{"formula": "BiO(IO3)", "sg": "Pca2_1", "case": "wavelength: 1064", "xc": "crystal optics for second-harmonic generation (r²SCAN+D4's bands, shifted to HSE06's gap)", "SHG walk-off angle (best PM direction, 1064 nm fundamental) [°]": 2.8, "refractive-index anisotropy at 1064 nm": 0.110, "minimum phase-matchable second-harmonic wavelength λSH [nm]": 445}
{"formula": "Lu2(CN2)3", "sg": "R32", "case": "wavelength: 1064", "xc": "crystal optics for second-harmonic generation (r²SCAN+rVV10's bands, shifted to HSE06's gap)", "SHG walk-off angle (best PM direction, 1064 nm fundamental) [°]": 6.4, "refractive-index anisotropy at 1064 nm": 0.535, "minimum phase-matchable second-harmonic wavelength λSH [nm]": 257}
{"formula": "Ba3TiNb4O15", "sg": "Pc", "case": "wavelength: 1064", "xc": "crystal optics for second-harmonic generation (r²SCAN's bands, shifted to HSE06's gap)", "SHG walk-off angle (best PM direction, 1064 nm fundamental) [°]": 2.2, "refractive-index anisotropy at 1064 nm": 0.087, "minimum phase-matchable second-harmonic wavelength λSH [nm]": 445}